Formula  Case  Theory  Remark  Result
InGaZnO4 in the amorphous phase  O atom (neighbours Ga at 1.89 Å (which has 4 O), Ga at 1.90 Å (4 O), In at 2.28 Å (6 O)), defect-free, quenched sample 5, 1 eV broadening, energy scale calibrated to ZnO's measured peak  r²SCAN with a full core hole  such values missed their lab check; a learned potential made the glass  oxygen K-edge XAS onset (0.25 Mb cross-section threshold) 532.40 eV; absorption-weighted mean photon energy ⟨E⟩ at the O K edge from 528 to 548 eV 538.41 eV; X-ray absorption peak energy Ep (O K edge, 1st of 3 peaks) 534.6 eV; hν at the 2nd of 3 O K-edge absorption maxima 538.3 eV; energy of the 3rd of 3 peaks in the O K-edge XAS spectrum 545.8 eV
a-In–Ga–Zn–O with cation ratio In:Ga:Zn = 5:1:6  O atom (neighbours Zn at 2.00 Å (which has 4 O), Zn at 2.19 Å (5 O), In at 2.19 Å (6 O), In at 2.21 Å (6 O)), defect-free, quenched sample 3, 1 eV broadening, energy scale calibrated to ZnO's measured peak  r²SCAN with a full core hole  such values missed their lab check; a learned potential made the glass  oxygen K-edge XAS onset (0.25 Mb cross-section threshold) 531.61 eV; absorption-weighted mean photon energy ⟨E⟩ at the O K edge from 528 to 548 eV 537.87 eV; X-ray absorption peak energy Ep (O K edge, 1st of 2 peaks) 534.2 eV; hν at the 2nd of 2 O K-edge absorption maxima 537.7 eV
a-In–Ga–Zn–O with cation ratio In:Ga:Zn = 1:1:4  O atom (neighbours Ga at 1.91 Å (which has 4 O), Zn at 1.93 Å (4 O), Zn at 1.95 Å (4 O), Zn at 2.00 Å (3 O)), defect-free, quenched sample 1, 1 eV broadening, energy scale calibrated to ZnO's measured peak  r²SCAN with a full core hole  such values missed their lab check; a learned potential made the glass  oxygen K-edge XAS onset (0.25 Mb cross-section threshold) 532.93 eV; absorption-weighted mean photon energy ⟨E⟩ at the O K edge from 528 to 548 eV 538.80 eV; X-ray absorption peak energy Ep (O K edge, 1st of 3 peaks) 534.9 eV; hν at the 2nd of 3 O K-edge absorption maxima 538.6 eV; energy of the 3rd of 3 peaks in the O K-edge XAS spectrum 545.2 eV
Ga2O3 in the amorphous phase  O atom (neighbours Ga at 1.87 Å (which has 4 O), Ga at 1.88 Å (5 O), Ga at 1.89 Å (4 O); 2.4 Å from the defect) at an O vacancy (charge 0; the missing O was bonded to 4 Ga; nearest metals Ga at 1.5 Å, Ga at 1.8 Å, Ga at 2.3 Å, Ga at 2.3 Å and Ga at 3.4 Å), 1 eV broadening, energy scale calibrated to ZnO's measured peak  r²SCAN with half a core hole  such values missed their lab check; a learned potential made the glass  oxygen K-edge XAS onset (0.25 Mb cross-section threshold) 532.99 eV; absorption-weighted mean photon energy ⟨E⟩ at the O K edge from 528 to 548 eV 539.43 eV; X-ray absorption peak energy Ep (O K edge, 1st of 3 peaks) 536.5 eV; hν at the 2nd of 3 O K-edge absorption maxima 539.2 eV; energy of the 3rd of 3 peaks in the O K-edge XAS spectrum 544.4 eV
a-In–Ga–Zn–O with cation ratio In:Ga:Zn = 2:1:2  O atom (neighbours Ga at 1.79 Å (which has 4 O), Ga at 1.88 Å (3 O), Zn at 2.03 Å (6 O); 2.68 Å from the defect) at an O vacancy (charge 0; the missing O was bonded to 1 In and 2 Ga; nearest metals Ga at 1.2 Å, In at 1.9 Å, Ga at 2.1 Å, Ga at 3.3 Å and Zn at 3.4 Å), 1 eV broadening, energy scale calibrated to ZnO's measured peak  r²SCAN with half a core hole  such values missed their lab check; a learned potential made the glass; it may ionize in a larger cell  oxygen K-edge XAS onset (0.25 Mb cross-section threshold) 532.45 eV; absorption-weighted mean photon energy ⟨E⟩ at the O K edge from 528 to 548 eV 539.11 eV; X-ray absorption peak energy Ep (O K edge, 1st of 2 peaks) 535.2 eV; hν at the 2nd of 2 O K-edge absorption maxima 542.7 eV
amorphous In-Ga oxide (In:Ga = 3:1)  O atom (neighbours In at 2.07 Å (which has 6 O), In at 2.07 Å (5 O), In at 2.11 Å (6 O)), defect-free, quenched sample 4, 1 eV broadening, energy scale calibrated to ZnO's measured peak  LAK with a full core hole on r²SCAN geometries  such values missed their lab check; a learned potential made the glass  oxygen K-edge XAS onset (0.25 Mb cross-section threshold) 531.55 eV; absorption-weighted mean photon energy ⟨E⟩ at the O K edge from 528 to 548 eV 538.24 eV; X-ray absorption peak energy Ep (O K edge, 1st of 2 peaks) 533.5 eV; hν at the 2nd of 2 O K-edge absorption maxima 538.4 eV
a-In–Ga–Zn–O with cation ratio In:Ga:Zn = 3:1:1  O atom (neighbours In at 2.07 Å (which has 5 O), In at 2.11 Å (5 O), In at 2.12 Å (5 O)), defect-free, quenched sample 2, 1 eV broadening, energy scale calibrated to ZnO's measured peak  LAK with a full core hole on r²SCAN geometries  such values missed their lab check; a learned potential made the glass  oxygen K-edge XAS onset (0.25 Mb cross-section threshold) 531.12 eV; absorption-weighted mean photon energy ⟨E⟩ at the O K edge from 528 to 548 eV 538.28 eV; X-ray absorption peak energy Ep (O K edge, 1st of 3 peaks) 532.8 eV; hν at the 2nd of 3 O K-edge absorption maxima 536.5 eV; energy of the 3rd of 3 peaks in the O K-edge XAS spectrum 540.1 eV
amorphous In-Ga-Zn oxide (In:Ga:Zn = 1:1:2)  O atom (neighbours Zn at 1.96 Å (which has 4 O), In at 2.05 Å (4 O), In at 2.14 Å (5 O); 2.45 Å from the defect) at an O vacancy (charge +2; the missing O was bonded to 2 In and 1 Ga; nearest metals In at 2.2 Å, Ga at 2.5 Å, In at 2.5 Å, Zn at 3.4 Å and In at 3.9 Å), 1 eV broadening, energy scale calibrated to ZnO's measured peak  r²SCAN with half a core hole  such values missed their lab check; a learned potential made the glass; includes a lasting rearrangement of the glass  oxygen K-edge XAS onset (0.25 Mb cross-section threshold) 530.66 eV; absorption-weighted mean photon energy ⟨E⟩ at the O K edge from 528 to 548 eV 538.19 eV; X-ray absorption peak energy Ep (O K edge, 1st of 2 peaks) 532.1 eV; hν at the 2nd of 2 O K-edge absorption maxima 537.0 eV
a-In–Ga–Zn–O with cation ratio In:Ga:Zn = 10:1:1  O atom (neighbours In at 2.17 Å (which has 6 O), In at 2.18 Å (5 O), In at 2.33 Å (7 O), In at 2.59 Å (6 O)), defect-free, quenched sample 2, 1 eV broadening, energy scale calibrated to ZnO's measured peak  r²SCAN with half a core hole  such values missed their lab check; a learned potential made the glass  oxygen K-edge XAS onset (0.25 Mb cross-section threshold) 530.71 eV; absorption-weighted mean photon energy ⟨E⟩ at the O K edge from 528 to 548 eV 537.88 eV; X-ray absorption peak energy Ep (O K edge, 1st of 3 peaks) 532.6 eV; hν at the 2nd of 3 O K-edge absorption maxima 536.8 eV; energy of the 3rd of 3 peaks in the O K-edge XAS spectrum 540.3 eV
amorphous In-Zn-O with In:Zn = 1:3  O atom (neighbours Zn at 1.96 Å (which has 4 O), Zn at 1.99 Å (4 O), Zn at 2.06 Å (5 O), In at 2.12 Å (5 O)), defect-free, quenched sample 2, 1 eV broadening, energy scale calibrated to ZnO's measured peak  LAK with a full core hole on r²SCAN geometries  such values missed their lab check; a learned potential made the glass  oxygen K-edge XAS onset (0.25 Mb cross-section threshold) 531.59 eV; absorption-weighted mean photon energy ⟨E⟩ at the O K edge from 528 to 548 eV 538.55 eV; X-ray absorption peak energy Ep (O K edge, 1st of 2 peaks) 535.2 eV; hν at the 2nd of 2 O K-edge absorption maxima 540.3 eV
a-In–Ga–Zn–O with cation ratio In:Ga:Zn = 1:3:2  O atom (neighbours Ga at 1.84 Å (which has 5 O), Ga at 1.85 Å (4 O), In at 2.21 Å (5 O)), defect-free, quenched sample 2, rearranged to a lower form, 1 eV broadening, energy scale calibrated to ZnO's measured peak  r²SCAN with a full core hole  such values missed their lab check; a learned potential made the glass  oxygen K-edge XAS onset (0.25 Mb cross-section threshold) 531.96 eV; absorption-weighted mean photon energy ⟨E⟩ at the O K edge from 528 to 548 eV 538.86 eV; X-ray absorption peak energy Ep (O K edge, 1st of 4 peaks) 535.3 eV; hν at the 2nd of 4 O K-edge absorption maxima 537.3 eV; energy of the 3rd of 4 peaks in the O K-edge XAS spectrum 540.9 eV; O K-edge NEXAFS peak position (4th of 4) 546.5 eV
a-In–Ga–Zn–O with cation ratio In:Ga:Zn = 5:1:3  O atom (neighbours Ga at 1.85 Å (which has 4 O), Zn at 1.97 Å (4 O), In at 2.24 Å (6 O), Zn at 2.47 Å (4 O)), defect-free, quenched sample 2, 1 eV broadening, energy scale calibrated to ZnO's measured peak  r²SCAN with a full core hole  such values missed their lab check; a learned potential made the glass  oxygen K-edge XAS onset (0.25 Mb cross-section threshold) 532.00 eV; absorption-weighted mean photon energy ⟨E⟩ at the O K edge from 528 to 548 eV 538.12 eV; X-ray absorption peak energy Ep (O K edge, 1st of 2 peaks) 534.0 eV; hν at the 2nd of 2 O K-edge absorption maxima 537.0 eV